Computed values

Task: estimate the DFT-r2SCAN result for BiSn4In in C2/m.
Answer: resistivity times mean free path along worst axis 14.8 ×10⁻¹⁶ Ω m²

Task: estimate the DFT-r2SCAN result for Cu2PS3 in Imm2.
Answer: mean interband ε2 from 800 to 2500 nm 4.5

Task: estimate the r²SCAN+SOC result for GaPd9V2 in P4/mmm.
Answer: magnetic anisotropy constant -0.15 MJ/m³ and magnetic anisotropy energy -0.083 meV per magnetic atom

Task: estimate the DFT-r2SCAN result for SnLa in Cmmm.
Answer: computed band gap with spin-orbit coupling 0.00 eV

Q: What does DFT-r2SCAN give for PtPdLa2Ge4 in Amm2?
A: The field gradient Vzz (Pd) is -2.06 ×10²¹ V/m², the field gradient's asymmetry (Pd) is 0.12, the quadrupole coupling size (Pd) is 32.9 MHz and the highest NQR line (Pd) is 9.85 MHz.

Q: What does DFT-r2SCAN give for Mg2CrTi3S8 in R-3m?
A: The shear modulus is 25.9 GPa, the Young's modulus is 70.4 GPa, the Poisson ratio is 0.36, the density is 3.02 g/cm³, the hydrostatic bulk modulus is 82.0 GPa and the universal anisotropy index is 1.1.

Task: estimate the DFT-r2SCAN result for Pt5Rh2Ni5 in C2/m.
Answer: nearest neighbours (Ni–Rh) 2.61 Å, nearest neighbours (Ni–Pt) 2.62 Å and nearest neighbours (Pt–Pt) 2.64 Å

Task: estimate the DFT-r2SCAN result for InZn2Ir2NiZr3 in Amm2.
Answer: volume 17 Å³/atom

Task: estimate the DFT-r2SCAN result for Pt5Cu2Sn in Pbam.
Answer: plasma frequency 3.93 eV, rms Fermi velocity 3.76 ×10⁵ m/s, resistivity times mean free path 13.6 ×10⁻¹⁶ Ω m², lowest plasma frequency 3.52 eV, highest plasma frequency 4.34 eV and resistivity times mean free path along best axis 12.9 ×10⁻¹⁶ Ω m²

Task: estimate the r²SCAN+U result for HfMnF6 in Fm-3m.
Answer: largest spin moment within a sphere 4.29 μB

Task: estimate the r²SCAN+rVV10 result for RbSb in P2_12_12_1.
Answer: nearest neighbours (Sb–Sb) 2.86 Å and nearest neighbours (Rb–Sb) 3.61 Å

Q: What does DFT-r2SCAN give for RuNdSi3 in I4mm?
A: The electrons per atom (filled shells, Nd 5d) is 2.3, the band centre from the Fermi level (filled shells, Nd 5d) is -2.95 eV, the electrons per atom (filled shells, Ru 4d) is 7.6, the band centre from the Fermi level (filled shells, Ru 4d) is -2.81 eV, the electrons per atom (filled shells, Si 3p) is 2.6 and the band centre from the Fermi level (filled shells, Si 3p) is -3.66 eV.

Task: estimate the DFT-r2SCAN result for Ni9FeTa2 in P4/mmm.
Answer: reflectance (450 nm) 62 %, reflectance (550 nm) 63 %, reflectance (633 nm) 62 % and reflectance (650 nm) 63 %

Task: estimate the DFT-r2SCAN result for Ga2PtTi2 in P4/mbm.
Answer: nearest neighbours (Ga–Ga) 2.44 Å, nearest neighbours (Pt–Ga) 2.47 Å and nearest neighbours (Ti–Ga) 2.63 Å

Q: What does r²SCAN+rVV10 shifted to the HSE06 gap give for SnCuNa3Se4 in P2_1/c?
A: The refractive index at long wavelengths is 2.40, the electronic permittivity is 5.78, the refractive index at 589 nm is 2.80, the birefringence at long wavelengths is 0.185, the birefringence at 589 nm is 0.374 and the onset of direct absorption at 1 per μm is 1.83 eV.

Task: estimate the DFT-HSE06 result for Ba2CePtO6 in Fm-3m.
Answer: computed least direct gap 3.23 eV, computed band gap with spin-orbit coupling 2.97 eV and computed least direct gap with spin-orbit coupling 2.99 eV

Task: estimate the r²SCAN+rVV10 result for CaTlNaCl4 in Imma.
Answer: distance to the next valence band 0.00 eV

Q: What does DFT-r2SCAN give for Ru2MnTi3 in P4/mmm?
A: The electrons per atom (filled shells, Ti 3d) is 2.8, the band centre from the Fermi level (filled shells, Ti 3d) is -2.31 eV, the electrons per atom (filled shells, Mn 3d) is 5.8, the band centre from the Fermi level (filled shells, Mn 3d) is -2.24 eV, the electrons per atom (filled shells, Ru 4d) is 7.4 and the band centre from the Fermi level (filled shells, Ru 4d) is -2.94 eV.

Task: estimate the DFT-r2SCAN result for Mn4AgSe8 in F-43m.
Answer: log moment slope with log volume 0.67 and hydrostatic bulk modulus 48.7 GPa

Task: estimate the r²SCAN+rVV10 result for Ac2SiCl2 in P-3m1.
Answer: distance to the next valence band 0.00 eV

Q: What does DFT-r2SCAN give for HgCdGeO4 in Cmcm?
A: The electron density of states mass is 0.28 m_e, the effective density of conduction states at 300 K is 3.7e+18 per cm³, the distance to the next conduction band is 2.41 eV, the hole mass is 2.1 m_e, the hole density of states mass is 2.5 m_e and the effective density of valence states at 300 K is 9.8e+19 per cm³.

Q: What does DFT-r2SCAN give for Ga3Mg2Y in P-3m1?
A: The states at the Fermi level per eV per atom of its element (Y 4d) is 0.62, the states at the Fermi level per eV per atom of its element (Ga 4s) is 0.10 and the states at the Fermi level per eV per atom of its element (Ga 4p) is 0.44.

Q: What does DFT-r2SCAN give for Co6DyGe6 in P6/mmm?
A: The interband ε2 (3 eV) is 14 and the interband ε2 (5 eV) is 14.

Q: What does DFT-r2SCAN give for Al2AuCu3Zr2 in P3m1?
A: The mean interband ε2 from 800 to 2500 nm is 21.